1. hexagonal Hf-Ti compound HfTi2 in P-6m2, No. 187, (11-20) surface plane, film thickness 7.0 Å: PW91 electron work function 3.77 eV
2. L10 PdPt, (101) surface plane, film thickness 13.5 Å: EAM (force field) specific surface energy 1.90 J/m²
3. trigonal Nb-Mo compound NbMo2 in P-3m1, No. 164: PET-MAD-S 1.6 (machine-learned potential) (remark: without LO-TO splitting) highest-frequency Γ mode without LO–TO splitting 236 cm^-1
4. orthorhombic Pt-Cu compound PtCu5 in Cmmm, No. 65, (010) surface plane, film thickness 21.5 Å: DFT (PBEsol) (remark: doubtful: the k-mesh, or the interpolation on it, may be too coarse) density of states within about 0.2 eV of the Fermi energy 0.352 states/eV per atom
5. monoclinic sodium lithium niobium bromide (NaLiNb2Br12) in Pc, No. 7: PBE+D3(BJ) harmonic mean of the directional hole effective masses 1.911 m_e, Hill shear modulus 7.43 GPa, E_Hill 18.65 GPa, Poisson's ratio from the Hill-averaged bulk and shear moduli 0.256
6. Sn2CGe in R3m, (11-20) surface, 3.9 Å film: DFT (PBEsol) calculated band gap 0.52 eV
7. Ag in Fm-3m: r2SCAN meta-GGA unit-cell edge length a 4.105 Å [experiment: a = 4.09 Å (fcc, 300 K, derived from recommended density)]
8. tetragonal ordered Hf0.5Zr0.5N in I41/amd, No. 141, (001) surface plane, film thickness 9.0 Å: DFT (PBEsol) density of states within about 0.2 eV of the Fermi energy 0.402 states/eV per atom
9. orthorhombic ordered PdSi0.5Ge0.5 in Pmc21, No. 26, (010) surface plane, film thickness 18.5 Å: DFT (PBEsol) specific surface energy 1.76 J/m²
10. tetragonal potassium aluminum fluoride (KAlF4) in I-4m2, No. 119, (100) surface plane, film thickness 14.6 Å: DFT (PBE) mean NN distance 1.875 Å, height difference between the highest and lowest nuclei in the film 13.85 Å, shortest interatomic distance 1.679 Å
11. rhombohedral SbVN2Cl2 in R3m, No. 160, sheet, N = 2 layers: PBE+D3(BJ) calculated band gap 0.00 eV
12. orthorhombic Zr-Ta-Au compound ZrTa2Au in Ama2, No. 40: DFT (PBEsol) density 14.80 g/cm3, mean NN distance 2.699 Å, unit-cell edge length a 5.258 Å, unit-cell parameter b 7.499 Å, lattice parameter c 7.397 Å, mean interatomic distance between zirconium and its 14 nearest neighbouring atoms 3.067 Å
13. trigonal ordered In0.5Ga0.5Se in P-3m1, No. 164, sheet, number of layers: 1: rev-vdW-DF2 (remark: doubtful) IP 6.23 eV
14. monoclinic Si3CGe2 in Cm, No. 8, boron on the carbon site (BC) (site 2 of 2), 25% B substitution: DFT (PBEsol) density of states within about 0.4 eV of the Fermi energy 0.122 states/eV per atom
15. monoclinic V-Mo-Ni compound VMoNi4 in C2/m, No. 12, (110) surface plane, film thickness 9.8 Å: r2SCAN meta-GGA density of states within about 0.2 eV of the Fermi energy 0.902 states/eV per atom
16. AlBN2, sheet: rVV10 (remark: doubtful: it includes the strain energy of another functional's geometry) enthalpy of mixing from the two-dimensional end members BN and AlN of the same structure type 290.0 meV atom⁻¹